binary-encounter-Bethe (BEB) theory on Hartree-Fock orbitals with an ωB97M-V threshold gives gaseous AsMe2(OiPr) (name: isopropoxydimethylarsine) (remark: this method missed its lab check) a peak total electron-impact ionization cross section of 18.8 Å².

r2SCAN+rVV10//rev-vdW-DF2 predicts that SiCl$_4$ adsorbed on Si-terminated ZrSi$_2$(021) (c < a < b) (remark: the same calculation in rev-vdW-DF2 missed its lab check on binding energies) has a harmonic free energy of adsorption at 10 Pa (200 °C) of 0.79 eV, a harmonic free energy of adsorption at 10 Pa (300 °C) of 1.02 eV and a harmonic free energy of adsorption at 10 Pa (400 °C) of 1.25 eV.

LC-ωPBE predicts that a Ga dangling bond (backed by three As) near the interface of HfO2 on GaAs(110) (1.0 Å into the GaAs from interface 2, the lower (110) face of GaAs against HfO2, total charge 0, reaction: Ga• + NH3 → Ga-NH2 + H) (remark: one path at one site in one model; the released atom ends up bonded, not free; not checked against measurements) has a reverse barrier of 1.20 eV.

optB88-vdW on rev-vdW-DF2 geometries gives an ordered monolayer of the thiol C2H6S (R-SH → RS* + ½ H2, R = ethyl) on bare RuAl(110) (3.19 molecules per nm², 2 per cell) (remark: this kind of calculation missed its lab check; r2SCAN+rVV10's magnetism here may be an artefact; such changes were mostly too negative; noisy by about 0.05 eV) a change in work function on coating of -1.04 eV.

r2SCAN ΔSCF on r2SCAN+rVV10 geometries gives a C atom (in C2H6S; bonded to 3 H and C) of reacted EtSH (bonded to the surface, from which H2S came loose) on sphalerite-type ZnS(110) with one H$_2$S for each top-layer Zn, one third of them dissociated into SH and H (coverage 0.82 per nm²) (remark: its lab check passed, but had no case like this; the surface is metastable, as it has a lower form; other products may be lower) a core-level C 1s binding energy (from the vacuum level of the adsorbate-free surface, calibrated to one measured line) of 290.09 eV.

DD-RSH-CAM gives Cl at an interstitial site in rock-salt lead selenide (remark: a lower state may be missing; this method missed its lab check) a lowest stable charge of -1 e.

r2SCAN + T-matrix and Boltzmann transport gives a substitutional W atom in diamond (carbon) (charge -1, 1 unpaired electron, no free-carrier scattering) (remark: this method missed its lab check on dopants that give free carriers; leaves out scattering by the defect's spin or reorientation; rough, as its electronic state depends on the k-points; the force constants are rough) a threshold defect concentration (lowering the lattice thermal conductivity at 300 K by 10%) of 1e+18 cm⁻³ and a threshold defect concentration (lowering the lattice thermal conductivity at 300 K by 50%) of 1.3e+19 cm⁻³.

r2SCAN+rVV10//rev-vdW-DF2 gives the reaction TaCl5* → TaCl4* + Cl* on Al-terminated Al3Ta(110) precovered with 17.2 H per nm² (1.4 nm² cell) (remark: the same calculation in rev-vdW-DF2 missed its lab check on clean surfaces' barriers; the surface itself rearranges; the search may have missed a lower arrangement of the layer; may include a further rebuilding of the surface; it binds differently on the clean surface) an energy of the transition state less that on the clean surface, both relative to the gas of 0.50 eV.

r2SCAN gives a Ga atom (bonded to 4 O; 1.68 Å from the defect) at an O vacancy (charge 0; the missing O was bonded to 2 In and 1 Ga; nearest metals In at 1.6 Å, Ga at 1.7 Å, In at 2.4 Å, Zn at 3.3 Å and In at 3.6 Å) in amorphous In-Ga-Zn oxide (In:Ga:Zn = 5:1:6) (remark: such values missed their lab check; a learned potential made the glass; it may ionize in a larger cell) a quadrupole coupling C_Q of ⁷¹Ga of 10.8 MHz and a field-gradient asymmetry η of 0.76.

PBEsol on r2SCAN+rVV10 geometries predicts that an unsupported (010) thin film of brookite-phase TiO$_2$ with 6 cation layers (indexed on a 9.2 × 5.4 × 5.1 Å cell, with 2 H2O taken up on each face per 47 Å² cell) (remark: not checked against measurements; sensitive to the arrangement of H) has a magnitude of the difference between its faces' vacuum levels of 0.00 eV.

HSE06 gives Sr/Ti co-substituted wurtzite GaN with cation-site fractions of 25% Sr and 25% Ti (stress-free, one quasi-random Ga24Sr12Ti12N48 cell) (remark: this method missed its lab check) a calculated band gap (counting any defect levels) of 2.55 eV.

HSE06 on r2SCAN+rVV10 geometries gives Y-substituted Pbca HfO$_2$ (antipolar orthorhombic), Y/(all cations) = 6.25%, compensating O vacancy site fraction = 1.56% (clamped to the polar phase's (111) plane at +3% biaxial strain, in its own lowest orientation, one quasi-random Hf30Y2O63 cell) (remark: not checked against measurements) a highest filled level relative to the polar Pca21 film's (aligned at the anions) of -0.06 eV and a lowest empty level relative to the polar Pca21 film's (aligned at the anions) of 0.45 eV.